Compound & Space group & Method & Re(ε) at 633 nm & Im(ε) at 633 nm \\
\hline
tetragonal MgCo$_4$Al$_8$ & #139 & r2SCAN & -1.2 & 11 \\
monoclinic Ga$_6$Al$_5$ & #12 & r2SCAN & -46 & 32 \\